Q: What does r2SCAN give for Li4Y3SbS8 (R-3m)?
A: The mean Bader charge on lithium atoms is 0.91 e, the mean Bader charge on yttrium atoms is 2.02 e, the mean Bader charge on antimony atoms is 1.32 e and the mean Bader charge on sulfur atoms is -1.38 e.